Computed values

When the O self-interstitial (O_i) in 2H delafossite CuInO2 is calculated with r2SCAN, the single-atom oxygen binding energy in the host is 0.75 eV, the volume occupied by a single inserted O atom is 1.8 Å^3, the M_tot(host cell + one O atom) − M_tot(host cell) is 2 μB and the unsigned volume change induced by one extra oxygen atom is 1.8 Å^3.
We ran VASP (PBEsol) on a crystal of SnO grown at anion share 1 and a temperature of 520 °C, with sodium doping of 10^19.6 per cm³ and found that its log₁₀ of the hole density in cm⁻³ is 19.62, its acceptor ionization energy is 0.0606 eV, its log₁₀(compensating charge density/cm⁻³) is 13.86, its common logarithm of the solubility per cubic centimeter is 19.17 and its supersaturation expressed as a chemical potential difference is 0.0994 eV.
We ran the free ion's multiplets on NpCu4Al8 (I4/mmm) and found that its free-ion μ_eff of the f ion at 300 K is 2.9 μB.
We ran r²SCAN+rVV10 on RbSiHSe (C2/m) and found that its volumetric mass density is 3.37 g/cm^3, its formation energy with respect to competing phases is 29 meV per atom and its cohesive energy of the solid is 3.37 eV/atom.